Calculated properties

Task: estimate the r2SCAN+rVV10 result for the P-3m1 PtSe2 (0001)/F-43m BN (110) interface (remark: this method failed a lab check: work of separation).
Answer: work of separation 0.320 J/m²

Q: What does r2SCAN+rVV10 give for the Im-3m Ta (100)/Im-3m V (100) interface?
A: The work of separation is 4.57 J/m², the shortest distance across is 2.52 Å and the contact potential is 0.0479 eV.

Q: What does r2SCAN+rVV10 give for Fm-3m PtSn2(110) on Cmcm Y3Ge4(001)?
A: The work of separation is 1.47 J/m², the shortest distance across is 2.52 Å and the contact potential is 1.46 eV.

Q: What does r2SCAN+rVV10 give for the Fm-3m Ag (111)/C2/c Lu2SiO5 (11-1) interface (remark: this method failed a lab check: work of separation)?
A: The work of separation is 0.862 J/m².

Task: estimate the r2SCAN+rVV10 result for the R-3c AlF3 (0001)/R-3m Ba3V2O8 (0001) interface, coincidence cell 2.
Answer: work of separation 0.191 J/m², shortest distance across 2.93 Å and interface dipole 0.0501 eV

Task: estimate the r2SCAN+rVV10 result for the Pmmn Ag3Sn (100)/Pm-3m SrMg (111) interface.
Answer: work of separation 1.61 J/m², shortest distance across 2.75 Å and contact potential 1.56 eV

Task: estimate the r2SCAN+rVV10 result for F-43m ZnS(110) on Fm-3m NaCl(100).
Answer: work of separation 0.211 J/m², shortest distance across 2.54 Å and interface dipole 0.862 eV

Q: What does r2SCAN+rVV10 give for the P-4m2 InGaAs2 (001) [zincblende (100)]/Fm-3m NdN (100) interface?
A: The work of separation is 1.11 J/m², the shortest distance across is 1.96 Å and the interface dipole is 1.95 eV.

Task: estimate the r2SCAN+rVV10 result for P6/mmm LaGa2(10-12) on I-42d ZnSnSb2(110) (remark: this method failed a lab check: work of separation).
Answer: work of separation 1.74 J/m²

Q: What does r2SCAN+rVV10 give for Rh(001) on TiO2(001) (anatase structure) (remark: this method failed a lab check: a work of adhesion's change between two substrates)?
A: The work of separation is 1.81 J/m², the work of adhesion (at most twice the metal's surface energy) is 1.81 J/m² and the contact angle is 114 degrees.

Task: estimate the r2SCAN+rVV10 result for the interface between Ni (001) and tetragonal zirconia-type ZrO2 (101) (remark: this method failed a lab check: a work of adhesion's change between two substrates).
Answer: work of separation 1.68 J/m², work of adhesion (at most twice the metal's surface energy) 1.68 J/m² and contact angle 115 degrees
In the lab, Ni on ZrO2 shows a work of adhesion of 0.9 J/m² (liquid metal).

Task: estimate the r2SCAN+rVV10 result for the P-3m1 Cs2PtC2 (10-10)/P4_2/mnm SnO2 (100) interface.
Answer: work of separation 0.550 J/m², shortest distance across 2.94 Å and interface dipole -3.55 eV

Q: What does r2SCAN+rVV10 give for the P6_3/mmc Dy (10-10)/I4_1/amd ZrSiO4 (100) interface (remark: this method failed a lab check: work of separation)?
A: The work of separation is 1.67 J/m².

Task: estimate the r2SCAN+rVV10 result for the interface between Ni (001) and KCl (110) (remark: this method failed a lab check: a work of adhesion's change between two substrates).
Answer: work of separation 0.660 J/m², work of adhesion (at most twice the metal's surface energy) 0.661 J/m² and contact angle 141 degrees

Task: estimate the r2SCAN+rVV10 result for the Pm-3m LaZn (100)/Fm-3m NaH (100) interface (remark: this method failed a lab check: work of separation).
Answer: work of separation 0.699 J/m²

Task: estimate the r2SCAN+rVV10 result for bilayer Mg3Si4O10(OH)2.
Answer: work of separation 0.248 J/m², shear stiffness 21.9 GPa/nm and gap between the layers' outermost nuclei 2.67 Å

Q: What does r2SCAN+rVV10 give for I4/mcm W5Si3(110) on P6422 TaSi2(10-10)?
A: The work of separation is 3.83 J/m², the shortest distance across is 2.41 Å and the contact potential is 0.915 eV.

Task: estimate the r2SCAN+rVV10 result for F-43m CdSe(100) on F-43m CdS(100), fit 2.
Answer: work of separation 1.98 J/m², shortest distance across 2.53 Å and interface dipole -0.157 eV

Q: What does r2SCAN+rVV10 give for Amm2 BaTiO3(100) on Cmcm BaZnOS(010)?
A: The work of separation is 0.647 J/m² and the shortest distance across is 2.57 Å.

Task: estimate the r2SCAN+rVV10 result for the C2/c Y2SiO5 (20-1)/P4_2/mcm AgTaF6 (110) interface.
Answer: work of separation 1.04 J/m², shortest distance across 1.93 Å and interface dipole -0.967 eV

Task: estimate the r2SCAN+rVV10 result for Pm-3m NiAl(110) on P-3m1 Sb2Te(0001).
Answer: work of separation 0.995 J/m², shortest distance across 2.46 Å and contact potential 0.541 eV

Q: What does r2SCAN+rVV10 give for C2/m Hf2Te(100) on Fm-3m Cu(100), fit 3?
A: The work of separation is 2.31 J/m², the shortest distance across is 2.56 Å and the contact potential is -0.590 eV.

Q: What does r2SCAN+rVV10 give for the P2/c GdTaO4 (11-1)/P2_1/c TaON (111) interface?
A: The work of separation is 2.26 J/m², the shortest distance across is 1.99 Å and the interface dipole is -0.620 eV.

Task: estimate the r2SCAN+rVV10 result for F-43m InSb(111)A on Pnma Ca2Ge(001).
Answer: work of separation 1.31 J/m², shortest distance across 2.64 Å and interface dipole 1.15 eV